First-principles data

Q: What does r2SCAN+D3(BJ)-ATM give for Hg at the Zn position in RbZn2BO3Br2 (R32, no. 155) (1 in 8)?
A: The ΔE_sub is 2.75 eV.

Q: What does MACE-MPA-0 (machine-learned potential) give for W at the Mo position in Ti2MoSi2 (P4/mbm, no. 127) (1 in 6)?
A: The ΔE_sub is 0.22 eV.

Task: estimate the rev-vdW-DF2 result for Pt at the Ni position in PdNiGe (P4/nmm, no. 129) (1 in 8) (remark: doubtful: it includes the strain energy of another functional's geometry).
Answer: ΔE_sub 0.15 eV

Task: estimate the PET-OMAD-S (machine-learned potential) result for Cl at the Te position (site 1 of 3) in Hg6SeTe5 (P2, no. 3) (1 in 10).
Answer: ΔE_sub -0.66 eV

Task: estimate the GGA-PBEsol result for Ta at the Ti position in ZrTiSi2O8 (Cm, no. 8) (1 in 4).
Answer: ΔE_sub 1.46 eV

Q: What does r2SCAN+SOC give for Si at the Sb position in NaMgSb (P4/nmm, no. 129) (1 in 16) (remark: doubtful: it includes the strain energy of another functional's geometry)?
A: The ΔE_sub is 2.28 eV.

Q: What does MACE-MPA-0 (machine-learned potential) give for Ru substituting for Ir (next to 6 Hf, 4 Ir and 2 Mg) in MgHf5Ir6 (C2/m) (1 in 12)?
A: The ΔE_sub is 0.30 eV.

Q: What does optB88-vdW give for Cu at the Co position in CsCl-type CoAl (1 in 16) (remark: doubtful: it includes the strain energy of another functional's geometry)?
A: The ΔE_sub is 1.09 eV.

Q: What does HSE give for As substituting for Te in CuAlSTe (Cc) (1 in 10) (remark: doubtful: it includes the strain energy of another functional's geometry)?
A: The ΔE_sub is 1.18 eV.

Task: estimate the LDA result for vanadium at the Zr position in L12 ZrAl3 (Pm-3m, no. 221) (1 in 8) (remark: doubtful).
Answer: ΔE_sub 1.78 eV

Task: estimate the HSE result for Sr at the Ba position in BaAu2In (R-3m, no. 166) (1 in 8) (remark: doubtful: it includes the strain energy of another functional's geometry).
Answer: ΔE_sub 0.11 eV

Task: estimate the r2SCAN+SOC result for S substituting for Se in FrAu3Se2 (P-3m1) (1 in 12) (remark: doubtful: it includes the strain energy of another functional's geometry).
Answer: ΔE_sub -0.15 eV